Ti₀.₅₃Ta₀.₃Nb₀.₁₁Si₀.₀₆O₂.₂₁ glass was studied in r²SCAN+rVV10 (remark: a learned potential made the glass), where its harmonic heat capacity (500 K) equals 0.547 J/(g K) and its harmonic heat capacity (600 K) equals 0.569 J/(g K).
Within r²SCAN+rVV10, Sn₀.₆In₀.₂W₀.₂O₂.₁ glass (remark: a learned potential made the glass) is found to have a harmonic heat capacity (500 K) of 0.416 J/(g K) and a harmonic heat capacity (600 K) of 0.431 J/(g K).
La₀.₈Ti₀.₂Ox glass was studied in r²SCAN+rVV10 (remark: a learned potential made the glass), where its harmonic heat capacity (100 K) equals 0.182 J/(g K), its harmonic heat capacity (150 K) equals 0.258 J/(g K), its harmonic heat capacity (200 K) equals 0.309 J/(g K), its harmonic heat capacity (250 K) equals 0.344 J/(g K), its harmonic heat capacity (300 K) equals 0.367 J/(g K) and its harmonic heat capacity (400 K) equals 0.396 J/(g K).
Within r²SCAN+rVV10, silicon magnesium oxynitride glass (Si₀.₈₇Mg₀.₁₃O₀.₂₆₇N₁.₀₆₉) (remark: a learned potential made the glass) is found to have a harmonic heat capacity (100 K) of 0.185 J/(g K), a harmonic heat capacity (150 K) of 0.341 J/(g K), a harmonic heat capacity (200 K) of 0.483 J/(g K), a harmonic heat capacity (250 K) of 0.607 J/(g K), a harmonic heat capacity (300 K) of 0.711 J/(g K) and a harmonic heat capacity (400 K) of 0.867 J/(g K).
Si-N-B glass (36 at.% N and 5 at.% B, balance Si, mass density 2.596 g cm⁻³) was studied in r²SCAN+rVV10 (remark: a learned potential made the glass), where its harmonic heat capacity (100 K) equals 0.223 J/(g K), its harmonic heat capacity (150 K) equals 0.386 J/(g K), its harmonic heat capacity (200 K) equals 0.523 J/(g K), its harmonic heat capacity (250 K) equals 0.633 J/(g K), its harmonic heat capacity (300 K) equals 0.721 J/(g K) and its harmonic heat capacity (400 K) equals 0.846 J/(g K).
Si₀.₈₁B₀.₁₉Ox glass was studied in r²SCAN+rVV10 (remark: a learned potential made the glass; the cells have voids), where its harmonic heat capacity (100 K) equals 0.270 J/(g K), its harmonic heat capacity (150 K) equals 0.419 J/(g K), its harmonic heat capacity (200 K) equals 0.546 J/(g K), its harmonic heat capacity (250 K) equals 0.656 J/(g K), its harmonic heat capacity (300 K) equals 0.750 J/(g K) and its harmonic heat capacity (400 K) equals 0.897 J/(g K).
Within r²SCAN+rVV10, Hf₀.₆₈Ta₀.₃₂O₂.₁₆ glass (remark: a learned potential made the glass) is found to have a harmonic heat capacity (500 K) of 0.326 J/(g K) and a harmonic heat capacity (600 K) of 0.338 J/(g K).
Within r²SCAN+rVV10, Hf₀.₅₆Al₀.₃₅Si₀.₀₉O₁.₈₂ glass (remark: a learned potential made the glass) is found to have a harmonic heat capacity (500 K) of 0.431 J/(g K) and a harmonic heat capacity (600 K) of 0.449 J/(g K).
aluminum hafnium oxynitride glass (Al₀.₅Hf₀.₅O₀.₇N₀.₇) was studied in r²SCAN+rVV10 (remark: a learned potential made the glass), where its harmonic heat capacity (100 K) equals 0.126 J/(g K), its harmonic heat capacity (150 K) equals 0.194 J/(g K), its harmonic heat capacity (200 K) equals 0.253 J/(g K), its harmonic heat capacity (250 K) equals 0.301 J/(g K), its harmonic heat capacity (300 K) equals 0.338 J/(g K) and its harmonic heat capacity (400 K) equals 0.387 J/(g K).
Within r²SCAN+rVV10, Y₀.₇Al₀.₁₁Zr₀.₁Hf₀.₀₉O₁.₅₉ glass (remark: a learned potential made the glass) is found to have a harmonic heat capacity (500 K) of 0.506 J/(g K) and a harmonic heat capacity (600 K) of 0.521 J/(g K).
Within DFT-r2SCAN, W₀.₇₉N₀.₂₁ glass (remark: a learned potential made the glass; some cells are partly ordered) is found to have a harmonic heat capacity (100 K) of 0.0976 J/(g K), a harmonic heat capacity (150 K) of 0.120 J/(g K), a harmonic heat capacity (200 K) of 0.134 J/(g K), a harmonic heat capacity (250 K) of 0.142 J/(g K), a harmonic heat capacity (300 K) of 0.148 J/(g K) and a harmonic heat capacity (400 K) of 0.156 J/(g K).
glassy W₀.₅₈Al₀.₂₁Zr₀.₂₁ was studied in DFT-r2SCAN (remark: a learned potential made the glass), where its harmonic heat capacity (100 K) equals 0.121 J/(g K), its harmonic heat capacity (150 K) equals 0.150 J/(g K), its harmonic heat capacity (200 K) equals 0.165 J/(g K), its harmonic heat capacity (250 K) equals 0.173 J/(g K), its harmonic heat capacity (300 K) equals 0.177 J/(g K) and its harmonic heat capacity (400 K) equals 0.183 J/(g K).
amorphous In74Hf26 oxide was studied in r²SCAN+rVV10 (remark: a learned potential made the glass), where its harmonic heat capacity (500 K) equals 0.379 J/(g K) and its harmonic heat capacity (600 K) equals 0.390 J/(g K).
O-Hf glass (33.3 at.% Hf, balance O) was studied in r²SCAN+rVV10 (remark: a learned potential made the glass), where its harmonic heat capacity (100 K) equals 0.114 J/(g K), its harmonic heat capacity (150 K) equals 0.169 J/(g K), its harmonic heat capacity (200 K) equals 0.213 J/(g K), its harmonic heat capacity (250 K) equals 0.245 J/(g K), its harmonic heat capacity (300 K) equals 0.269 J/(g K) and its harmonic heat capacity (400 K) equals 0.300 J/(g K).
Within r²SCAN+rVV10, In₀.₇₂Zn₀.₁₇Al₀.₁₁O₁.₄₂ glass (remark: a learned potential made the glass) is found to have a harmonic heat capacity (100 K) of 0.177 J/(g K), a harmonic heat capacity (150 K) of 0.257 J/(g K), a harmonic heat capacity (200 K) of 0.318 J/(g K), a harmonic heat capacity (250 K) of 0.363 J/(g K), a harmonic heat capacity (300 K) of 0.395 J/(g K) and a harmonic heat capacity (400 K) of 0.435 J/(g K).
Within r²SCAN+rVV10, Si₀.₆₇Ti₀.₂Li₀.₁₃O₁.₈₁ glass (remark: a learned potential made the glass) is found to have a harmonic heat capacity (500 K) of 0.971 J/(g K) and a harmonic heat capacity (600 K) of 1.03 J/(g K).
amorphous Sb37Ge30Se33 was studied in r²SCAN+rVV10 (remark: a learned potential made the glass), where its harmonic heat capacity (500 K) equals 0.264 J/(g K) and its harmonic heat capacity (600 K) equals 0.266 J/(g K).
In₀.₆₆Hf₀.₂₈Zn₀.₀₆O₁.₆₁ glass was studied in r²SCAN+rVV10 (remark: a learned potential made the glass), where its harmonic heat capacity (100 K) equals 0.150 J/(g K), its harmonic heat capacity (150 K) equals 0.216 J/(g K), its harmonic heat capacity (200 K) equals 0.267 J/(g K), its harmonic heat capacity (250 K) equals 0.304 J/(g K), its harmonic heat capacity (300 K) equals 0.330 J/(g K) and its harmonic heat capacity (400 K) equals 0.362 J/(g K).
Within r²SCAN+rVV10, SiBNH glass (atomic ratio Si:B:N:H = 5:60:27:8, mass density 2.475 g cm⁻³) (remark: a learned potential made the glass) is found to have a harmonic heat capacity (500 K) of 1.45 J/(g K) and a harmonic heat capacity (600 K) of 1.60 J/(g K).
melt-quenched amorphous 77.8SiO2-7.2La2O3-11.1ZrO2-3.9P2O5 (mol%) was studied in r²SCAN+rVV10 (remark: a learned potential made the glass), where its harmonic heat capacity (100 K) equals 0.228 J/(g K), its harmonic heat capacity (150 K) equals 0.344 J/(g K), its harmonic heat capacity (200 K) equals 0.438 J/(g K), its harmonic heat capacity (250 K) equals 0.515 J/(g K), its harmonic heat capacity (300 K) equals 0.580 J/(g K) and its harmonic heat capacity (400 K) equals 0.676 J/(g K).
Within r²SCAN+rVV10, amorphous Si28Ga10Se62 (remark: a learned potential made the glass) is found to have a harmonic heat capacity (100 K) of 0.226 J/(g K), a harmonic heat capacity (150 K) of 0.282 J/(g K), a harmonic heat capacity (200 K) of 0.316 J/(g K), a harmonic heat capacity (250 K) of 0.338 J/(g K), a harmonic heat capacity (300 K) of 0.352 J/(g K) and a harmonic heat capacity (400 K) of 0.367 J/(g K).
Within r²SCAN+rVV10, amorphous Si80B20 oxynitride with 29% N (remark: a learned potential made the glass) is found to have a harmonic heat capacity (100 K) of 0.238 J/(g K), a harmonic heat capacity (150 K) of 0.390 J/(g K), a harmonic heat capacity (200 K) of 0.525 J/(g K), a harmonic heat capacity (250 K) of 0.642 J/(g K), a harmonic heat capacity (300 K) of 0.742 J/(g K) and a harmonic heat capacity (400 K) of 0.897 J/(g K).
C-Si-N glass (32 at.% Si and 31 at.% N, balance C, mass density 2.604 g cm⁻³) was studied in r²SCAN+rVV10 (remark: a learned potential made the glass), where its harmonic heat capacity (500 K) equals 1.04 J/(g K) and its harmonic heat capacity (600 K) equals 1.13 J/(g K).
Si₀.₆₁Sr₀.₂Al₀.₁₉O₁.₇ glass was studied in r²SCAN+rVV10 (remark: a learned potential made the glass), where its harmonic heat capacity (100 K) equals 0.256 J/(g K), its harmonic heat capacity (150 K) equals 0.382 J/(g K), its harmonic heat capacity (200 K) equals 0.485 J/(g K), its harmonic heat capacity (250 K) equals 0.570 J/(g K), its harmonic heat capacity (300 K) equals 0.641 J/(g K) and its harmonic heat capacity (400 K) equals 0.745 J/(g K).
Within r²SCAN+rVV10, Ge₀.₄₂Te₀.₃₆Si₀.₂₂ glass (remark: a learned potential made the glass) is found to have a harmonic heat capacity (100 K) of 0.194 J/(g K), a harmonic heat capacity (150 K) of 0.236 J/(g K), a harmonic heat capacity (200 K) of 0.259 J/(g K), a harmonic heat capacity (250 K) of 0.272 J/(g K), a harmonic heat capacity (300 K) of 0.280 J/(g K) and a harmonic heat capacity (400 K) of 0.289 J/(g K).
Within r²SCAN+rVV10, Si₀.₆₄Mg₀.₂₉Al₀.₀₇O₁.₆₈ glass (remark: a learned potential made the glass) is found to have a harmonic heat capacity (100 K) of 0.270 J/(g K), a harmonic heat capacity (150 K) of 0.436 J/(g K), a harmonic heat capacity (200 K) of 0.573 J/(g K), a harmonic heat capacity (250 K) of 0.686 J/(g K), a harmonic heat capacity (300 K) of 0.778 J/(g K) and a harmonic heat capacity (400 K) of 0.913 J/(g K).
Within DFT-r2SCAN, glassy Fe₀.₇₂B₀.₁₉Ta₀.₀₉ (remark: a learned potential made the glass) is found to have a harmonic heat capacity (100 K) of 0.196 J/(g K), a harmonic heat capacity (150 K) of 0.274 J/(g K), a harmonic heat capacity (200 K) of 0.321 J/(g K), a harmonic heat capacity (250 K) of 0.350 J/(g K), a harmonic heat capacity (300 K) of 0.369 J/(g K) and a harmonic heat capacity (400 K) of 0.391 J/(g K).
Within r²SCAN+rVV10, BNH glass (atomic ratio B:N:H = 67:9:24, mass density 1.426 g cm⁻³) (remark: a learned potential made the glass) is found to have a harmonic heat capacity (500 K) of 1.86 J/(g K) and a harmonic heat capacity (600 K) of 2.06 J/(g K).
Ga₀.₇₁Mg₀.₂₉O₁.₃₅ glass was studied in r²SCAN+rVV10 (remark: a learned potential made the glass), where its harmonic heat capacity (100 K) equals 0.217 J/(g K), its harmonic heat capacity (150 K) equals 0.336 J/(g K), its harmonic heat capacity (200 K) equals 0.430 J/(g K), its harmonic heat capacity (250 K) equals 0.501 J/(g K), its harmonic heat capacity (300 K) equals 0.554 J/(g K) and its harmonic heat capacity (400 K) equals 0.623 J/(g K).
glassy Fe₀.₄₆Co₀.₃₅Hf₀.₁Zr₀.₀₉ was studied in DFT-r2SCAN (remark: a learned potential made the glass; some cells are partly ordered), where its harmonic heat capacity (100 K) equals 0.204 J/(g K), its harmonic heat capacity (150 K) equals 0.265 J/(g K), its harmonic heat capacity (200 K) equals 0.295 J/(g K), its harmonic heat capacity (250 K) equals 0.311 J/(g K), its harmonic heat capacity (300 K) equals 0.320 J/(g K) and its harmonic heat capacity (400 K) equals 0.330 J/(g K).
Within r²SCAN+rVV10, Si₀.₇₇B₀.₂₃Ox glass (remark: a learned potential made the glass) is found to have a harmonic heat capacity (500 K) of 1.01 J/(g K) and a harmonic heat capacity (600 K) of 1.08 J/(g K).
Se₀.₈₁Si₀.₁₄Ge₀.₀₅ glass was studied in r²SCAN+rVV10 (remark: a learned potential made the glass), where its harmonic heat capacity (500 K) equals 0.338 J/(g K) and its harmonic heat capacity (600 K) equals 0.341 J/(g K).